Simulation summary

cadmium telluride, Zn<sub>Cd</sub> center, charge q = 0, n<sub>def</sub> = 1×10²⁰ cm⁻³
functional: r2SCAN + T-matrix and Boltzmann transport
remark: this method missed its lab check; a lower structure may have been missed; this charge state may not be the stable one
lattice thermal conductivity (T = 300 K, boundary mean free path Λ<sub>b</sub> = 20 nm): 1.30 W m⁻¹ K⁻¹
lattice thermal conductivity (T = 300 K, boundary mean free path Λ<sub>b</sub> = 100 nm): 2.42 W m⁻¹ K⁻¹
lattice thermal conductivity (T = 300 K, boundary mean free path Λ<sub>b</sub> = 1000 nm): 4.20 W m⁻¹ K⁻¹

alpha-gallium oxide (R-3c), Hf<sub>Ga</sub> center, +1 charge state, 1 × 10²⁰ defects per cm³, excluding scattering by free carriers, isotropic average
functional: r2SCAN + T-matrix and Boltzmann transport
remark: this method missed its lab check on dopants that give free carriers
κ<sub>L</sub> (300 K, defect mass perturbation only): 14.2 W m⁻¹ K⁻¹

indium gallium zinc oxide (R3m), Na<sub>Ga</sub> center, ordered model, q = -2, n<sub>def</sub> = 1×10²⁰ cm⁻³, without phonon-carrier scattering
functional: PBEsol (partly with r2SCAN force constants) + T-matrix and Boltzmann transport
remark: the same calculation in r2SCAN missed its lab check on dopants that give free carriers; the defect's scattering is probably a little low; the real, disordered material conducts heat much less well
lattice thermal conductivity perpendicular to the c axis at 300 K: 21.5 W m⁻¹ K⁻¹
phonon thermal conductivity parallel to the c-axis at T = 300 K: 16.2 W m⁻¹ K⁻¹

corundum (Al₂O₃), Bi-for-Al substitution, neutral, 1e20 defects/cm³
functional: HSE06 (partly with r2SCAN force constants) + T-matrix and Boltzmann transport
remark: the same calculation in r2SCAN missed its lab check; may not be converged in the phonon mesh
lattice thermal conductivity perpendicular to the c axis at 300 K: 23.0 W m⁻¹ K⁻¹
phonon thermal conductivity parallel to the c-axis at T = 300 K: 24.0 W m⁻¹ K⁻¹

baddeleyite-type hafnium oxide, Sc<sub>Hf</sub> center, -1 charge state, 1 × 10²⁰ defects per cm³, excluding scattering by free carriers, isotropic average
functional: r2SCAN + T-matrix and Boltzmann transport
remark: this method missed its lab check on dopants that give free carriers; the defect's scattering is probably a little low; the host's anharmonic force constants fit less well than usual
lattice thermal conductivity (T = 300 K, boundary mean free path Λ<sub>b</sub> = 20 nm): 5.07 W m⁻¹ K⁻¹
lattice thermal conductivity (T = 300 K, boundary mean free path Λ<sub>b</sub> = 100 nm): 7.86 W m⁻¹ K⁻¹
lattice thermal conductivity (T = 300 K, boundary mean free path Λ<sub>b</sub> = 1000 nm): 10.9 W m⁻¹ K⁻¹

aluminum nitride, Se<sub>N</sub> center, -1 charge state, 1 × 10²⁰ defects per cm³, excluding scattering by free carriers, isotropic average
functional: PBEsol (partly with r2SCAN force constants) + T-matrix and Boltzmann transport
remark: the same calculation in r2SCAN missed its lab check on dopants that give free carriers
κ<sub>L</sub> (300 K, defect mass perturbation only): 147 W m⁻¹ K⁻¹

4H-SiC (P63mc), Sb on C's site, 4H polytype, hexagonal (h) C site, neutral, 1 unpaired electron, averaged over directions
functional: HSE06 (partly with r2SCAN force constants) + T-matrix and Boltzmann transport
remark: the same calculation in r2SCAN missed its lab check; leaves out scattering by the defect's spin or reorientation; rough, as it's largely extrapolated to long waves; from a small supercell, whose images affect the defect strongly
phonon thermal conductivity at 300 K and a defect density of 1 × 10²¹ cm⁻³: 48.0 W m⁻¹ K⁻¹

cubic boron arsenide (F-43m), Fe<sub>i</sub> center, defect conc. 1E20/cm³, zero charge, 2 unpaired e⁻
functional: PBEsol (partly with r2SCAN force constants) + T-matrix and Boltzmann transport
remark: the same calculation in r2SCAN missed its lab check; leaves out scattering by the defect's spin or reorientation; from a small supercell, whose images affect the defect strongly
lattice thermal conductivity κ<sub>L</sub> at 300 K with the defect modeled as a massless force-constant perturbation: 180 W m⁻¹ K⁻¹

aluminum antimonide, As<sub>Sb</sub> center, charge q = 0, n<sub>def</sub> = 1×10²⁰ cm⁻³
functional: HSE06 (partly with r2SCAN force constants) + T-matrix and Boltzmann transport
remark: the same calculation in r2SCAN missed its lab check
κ<sub>L</sub> (300 K, defect mass perturbation only): 46.3 W m⁻¹ K⁻¹
lattice thermal conductivity κ<sub>L</sub> at 300 K including only the force-constant perturbation of the defect: 56.8 W m⁻¹ K⁻¹

gallium arsenide, Sb<sub>Ga</sub> center, defect charge +1, spin moment 1 μ<sub>B</sub>, 1×10²⁰ defects per cm³, phonon-electron scattering not included
functional: HSE06 (partly with r2SCAN force constants) + T-matrix and Boltzmann transport
remark: the same calculation in r2SCAN missed its lab check on dopants that give free carriers; leaves out scattering by the defect's spin or reorientation; from a small supercell, whose images affect the defect strongly
κ<sub>L</sub> (300 K, defect mass perturbation only): 37.7 W m⁻¹ K⁻¹

wurtzite GaN (P63mc), Zr on Ga's site, charge +1, no free-carrier scattering, 1e20 defects/cm³
functional: HSE06 (partly with r2SCAN force constants) + T-matrix and Boltzmann transport
remark: the same calculation in r2SCAN missed its lab check on dopants that give free carriers; the defect's scattering is probably a little low; from a small supercell, whose images affect the defect strongly
lattice thermal conductivity perpendicular to the c axis at 300 K: 160 W m⁻¹ K⁻¹
phonon thermal conductivity parallel to the c-axis at T = 300 K: 142 W m⁻¹ K⁻¹

m-zirconia, Sb<sub>Zr</sub> center, +1 charge state, 1 × 10²⁰ defects per cm³, excluding scattering by free carriers, isotropic average
functional: r2SCAN + T-matrix and Boltzmann transport
remark: this method missed its lab check on dopants that give free carriers; the host's anharmonic force constants fit less well than usual
κ<sub>L</sub> (300 K, defect mass perturbation only): 10.7 W m⁻¹ K⁻¹

rutile SnO2 (P42/mnm), Sc on Sn's site, charge -1, no free-carrier scattering, averaged over directions
functional: r2SCAN + T-matrix and Boltzmann transport
remark: this method missed its lab check on dopants that give free carriers; the defect's scattering is probably a little low
κ<sub>ph</sub> (T = 300 K, n<sub>def</sub> = 1 × 10¹⁷ cm⁻³): 47.1 W m⁻¹ K⁻¹
lattice thermal conductivity κ<sub>L</sub> (300 K, 1e18 defects/cm³): 47.1 W m⁻¹ K⁻¹
lattice thermal conductivity at 300 K for a defect concentration of 1 × 10¹⁹ cm⁻³: 46.5 W m⁻¹ K⁻¹
lattice thermal conductivity κ<sub>L</sub> (300 K, 1e20 defects/cm³): 42.0 W m⁻¹ K⁻¹
phonon thermal conductivity at 300 K and a defect density of 1 × 10²¹ cm⁻³: 26.4 W m⁻¹ K⁻¹

wurtzite beryllium oxide, H<sub>O</sub> center, +1 charge state, 1 × 10²⁰ defects per cm³, excluding scattering by free carriers, isotropic average
functional: r2SCAN + T-matrix and Boltzmann transport
remark: this method missed its lab check on dopants that give free carriers; the defect's scattering is probably a little low
lattice thermal conductivity (T = 300 K, boundary mean free path Λ<sub>b</sub> = 20 nm): 43.8 W m⁻¹ K⁻¹
lattice thermal conductivity (T = 300 K, boundary mean free path Λ<sub>b</sub> = 100 nm): 94.0 W m⁻¹ K⁻¹
lattice thermal conductivity (T = 300 K, boundary mean free path Λ<sub>b</sub> = 1000 nm): 151 W m⁻¹ K⁻¹

β-silicon nitride, Y<sub>Si</sub> center, -1 charge state, 1 × 10²⁰ defects per cm³, excluding scattering by free carriers, isotropic average
functional: r2SCAN + T-matrix and Boltzmann transport
remark: this method missed its lab check on dopants that give free carriers; the defect's scattering is probably a little low; this method makes the pure crystal's conductivity far too high
lattice thermal conductivity κ<sub>L</sub> at 300 K including only the force-constant perturbation of the defect: 68.1 W m⁻¹ K⁻¹

zinc-blende Ge<sub>0.5</sub>Si<sub>0.5</sub>, Cr<sub>Si</sub> center, 1×10²⁰ neutral defects per cm³, each with 2 unpaired electrons, host modeled as ordered
functional: HSE06 (partly with r2SCAN force constants) + T-matrix and Boltzmann transport
remark: the same calculation in r2SCAN missed its lab check; leaves out scattering by the defect's spin or reorientation; from a small supercell, whose images affect the defect strongly; the real, disordered material conducts heat much less well
κ<sub>L</sub> (300 K, defect mass perturbation only): 116 W m⁻¹ K⁻¹
lattice thermal conductivity κ<sub>L</sub> at 300 K including only the force-constant perturbation of the defect: 48.7 W m⁻¹ K⁻¹

indium nitride, P<sub>In</sub> center, +2 charge state, 1 × 10²⁰ defects per cm³, excluding scattering by free carriers, isotropic average
functional: r2SCAN + T-matrix and Boltzmann transport
remark: this method missed its lab check on dopants that give free carriers
κ<sub>L</sub> (300 K, defect mass perturbation only): 72.3 W m⁻¹ K⁻¹

carbon (Fd-3m), Rh<sub>C</sub> center, q = +1, without phonon-carrier scattering
functional: PBEsol (partly with r2SCAN force constants) + T-matrix and Boltzmann transport
remark: the same calculation in r2SCAN missed its lab check on dopants that give free carriers; from a small supercell, whose images affect the defect strongly
κ<sub>ph</sub> (T = 300 K, n<sub>def</sub> = 1 × 10¹⁷ cm⁻³): 2280 W m⁻¹ K⁻¹
lattice thermal conductivity κ<sub>L</sub> (300 K, 1e18 defects/cm³): 2140 W m⁻¹ K⁻¹
lattice thermal conductivity at 300 K for a defect concentration of 1 × 10¹⁹ cm⁻³: 1550 W m⁻¹ K⁻¹
lattice thermal conductivity κ<sub>L</sub> (300 K, 1e20 defects/cm³): 551 W m⁻¹ K⁻¹

cubic boron phosphide, In<sub>B</sub> center, neutral charge state
functional: r2SCAN + T-matrix and Boltzmann transport
remark: this method missed its lab check
κ<sub>ph</sub> (T = 300 K, n<sub>def</sub> = 1 × 10¹⁷ cm⁻³): 465 W m⁻¹ K⁻¹
lattice thermal conductivity κ<sub>L</sub> (300 K, 1e18 defects/cm³): 429 W m⁻¹ K⁻¹
lattice thermal conductivity at 300 K for a defect concentration of 1 × 10¹⁹ cm⁻³: 316 W m⁻¹ K⁻¹
lattice thermal conductivity κ<sub>L</sub> (300 K, 1e20 defects/cm³): 135 W m⁻¹ K⁻¹

magnesium oxide, vanadium at the Mg position, defect conc. 1E20/cm³, zero charge, 3 unpaired e⁻
functional: HSE06 (partly with r2SCAN force constants) + T-matrix and Boltzmann transport
remark: the same calculation in r2SCAN missed its lab check; leaves out scattering by the defect's spin or reorientation
lattice thermal conductivity (T = 300 K, boundary mean free path Λ<sub>b</sub> = 20 nm): 18.6 W m⁻¹ K⁻¹
lattice thermal conductivity (T = 300 K, boundary mean free path Λ<sub>b</sub> = 100 nm): 30.1 W m⁻¹ K⁻¹
lattice thermal conductivity (T = 300 K, boundary mean free path Λ<sub>b</sub> = 1000 nm): 40.9 W m⁻¹ K⁻¹

indium arsenide, Sb<sub>In</sub> center, q = +2, n<sub>def</sub> = 1 × 10²⁰ cm⁻³, no scattering by free carriers
functional: HSE06 (partly with r2SCAN force constants) + T-matrix and Boltzmann transport
remark: the same calculation in r2SCAN missed its lab check on dopants that give free carriers; the defect's scattering is probably a little low
lattice thermal conductivity κ<sub>L</sub> at 300 K including only the force-constant perturbation of the defect: 21.9 W m⁻¹ K⁻¹

BN (F-43m), interstitial Cu, charge -1, no free-carrier scattering
functional: r2SCAN + T-matrix and Boltzmann transport
remark: this method missed its lab check on dopants that give free carriers; the defect's scattering is probably a little low
κ<sub>ph</sub> (T = 300 K, n<sub>def</sub> = 1 × 10¹⁷ cm⁻³): 809 W m⁻¹ K⁻¹
lattice thermal conductivity κ<sub>L</sub> (300 K, 1e18 defects/cm³): 766 W m⁻¹ K⁻¹
lattice thermal conductivity at 300 K for a defect concentration of 1 × 10¹⁹ cm⁻³: 574 W m⁻¹ K⁻¹
lattice thermal conductivity κ<sub>L</sub> (300 K, 1e20 defects/cm³): 247 W m⁻¹ K⁻¹

zinc-blende aluminum phosphide, H<sub>P</sub> center, 1×10²⁰ cm⁻³ defects in the +2 charge state, H displaced from the lattice site on relaxation, without phonon–carrier scattering
functional: HSE06 (partly with r2SCAN force constants) + T-matrix and Boltzmann transport
remark: the same calculation in r2SCAN missed its lab check on dopants that give free carriers
κ<sub>L</sub> (300 K, defect mass perturbation only): 81.0 W m⁻¹ K⁻¹

bixbyite indium oxide (Ia-3), Mg<sub>i</sub> center, q = +2, n<sub>def</sub> = 1 × 10²⁰ cm⁻³, no scattering by free carriers
functional: HSE06 (partly with r2SCAN force constants) + T-matrix and Boltzmann transport
remark: the same calculation in r2SCAN missed its lab check on dopants that give free carriers; the defect's scattering is probably a little low
lattice thermal conductivity (T = 300 K, boundary mean free path Λ<sub>b</sub> = 20 nm): 3.30 W m⁻¹ K⁻¹
lattice thermal conductivity (T = 300 K, boundary mean free path Λ<sub>b</sub> = 100 nm): 5.25 W m⁻¹ K⁻¹
lattice thermal conductivity (T = 300 K, boundary mean free path Λ<sub>b</sub> = 1000 nm): 8.72 W m⁻¹ K⁻¹

diamond-cubic Ge (Fd-3m), Y on Ge's site, charge -1, Y relaxed off the site, no free-carrier scattering
functional: r2SCAN + T-matrix and Boltzmann transport
remark: this method missed its lab check on dopants that give free carriers; rough, as an atom is too loosely held to be harmonic
κ<sub>ph</sub> (T = 300 K, n<sub>def</sub> = 1 × 10¹⁷ cm⁻³): 59.9 W m⁻¹ K⁻¹
lattice thermal conductivity κ<sub>L</sub> (300 K, 1e18 defects/cm³): 56.9 W m⁻¹ K⁻¹
lattice thermal conductivity at 300 K for a defect concentration of 1 × 10¹⁹ cm⁻³: 44.2 W m⁻¹ K⁻¹
lattice thermal conductivity κ<sub>L</sub> (300 K, 1e20 defects/cm³): 20.8 W m⁻¹ K⁻¹

zinc oxide, As<sub>Zn</sub> center, +3 charge state, 1 × 10²⁰ defects per cm³, excluding scattering by free carriers, isotropic average
functional: HSE06 (partly with r2SCAN force constants) + T-matrix and Boltzmann transport
remark: the same calculation in r2SCAN missed its lab check on dopants that give free carriers
κ<sub>L</sub> (300 K, defect mass perturbation only): 53.8 W m⁻¹ K⁻¹